Simulation summary

The reaction [C4H7O]* + Mo(CO)6 → [C4H7O]Mo(CO)5* + CO at a full inhibitor layer of butanal (bound by butanal → C4H7O* + ½ H2; 5.6 per nm²) on pristine TiN(100) (1.78 nm² cell) was studied in rev-vdW-DF2//r2SCAN+rVV10 (remark: not checked against measurements; an unconfirmed saddle), where its transition-state energy relative to the separated reactants equals 2.44 eV and its reaction barrier from the adsorbed state equals 2.88 eV.
The reaction O-H* + Hf(NMe2)4 → O-Hf(NMe2)3* + HNMe2 (Hf(NMe2)4 = tetrakis(dimethylamido)hafnium) at a full inhibitor layer of imidazole (bound by imidazole + OH* → C3H3N2* + H2O; 3.3 per nm²), less one molecule per cell, on OH-terminated amorphous HfO$_2$ (6.7 OH nm⁻²) (1.19 nm² cell) was studied in HSE06-D3(BJ)//r2SCAN+rVV10 (remark: not checked against measurements; from a constrained structure, not a true saddle; one patch of a glass that a learned potential made), where its transition-state energy relative to the separated reactants equals -1.25 eV, its reaction barrier from the adsorbed state equals 0.23 eV and its transition-state destabilization by the inhibitor (positive if raised), inhibited minus uninhibited surface at their respective best sites equals 0.80 eV.
The reaction [C4H9S]* + Hf(MeCp)2Me2 → Me* + [C4H9S]Hf(MeCp)2Me (Hf(MeCp)2Me2 = dimethylbis(methylcyclopentadienyl)hafnium) at a full inhibitor layer of butanethiol (bound by BuSH → C4H9S* + ½ H2; 5.7 per nm²), less one molecule per cell, on clean (0001) surface of ruthenium (1.57 nm² cell) was studied in rev-vdW-DF2//r2SCAN+rVV10 (remark: not checked against measurements; from a constrained structure, not a true saddle), where its transition-state energy relative to the separated reactants equals 4.20 eV and its reaction barrier from the adsorbed state equals 4.83 eV.
The reaction Hf(NMe2)4 → Hf(NMe2)3* + NMe2* (Hf(NMe2)4 = tetrakis(dimethylamido)hafnium) at a full inhibitor layer of (3-aminopropyl)triethoxysilane (bound by APTES → SiC7H18NO2* + C2H5O*; 1.3 per nm²) on clean (110) surface of tungsten (1.48 nm² cell) was studied in r2SCAN+rVV10 (remark: not checked against measurements; an unconfirmed saddle; the reference layer relaxed to a lower form), where its transition-state energy relative to the separated reactants equals 2.08 eV, its reaction barrier from the adsorbed state equals 2.79 eV and its transition-state destabilization by the inhibitor (positive if raised), inhibited minus uninhibited surface at their respective best sites equals 5.66 eV.